NaPuVBr6 in P-31c by r2SCAN+U -> magnetic moment 0.00 μB/atom
Rb2NaAmBr6 in Fm-3m by r2SCAN+rVV10 -> magnetic moment 0.60 μB/atom
LiNpSn2Cl8 in P-1 by r2SCAN+rVV10 -> magnetic moment 0.33 μB/atom
Cs2Co2Cl7 in C2/m by r2SCAN+U+rVV10 -> magnetic moment 0.00 μB/atom